[r2SCAN+rVV10 with HSE06 band edges] orthorhombic CaNb2O4(010)/loellingite FeAs2(010) heterojunction: valence offset (film less substrate) = 0.79 eV, conduction offset (film less substrate) = 1.56 eV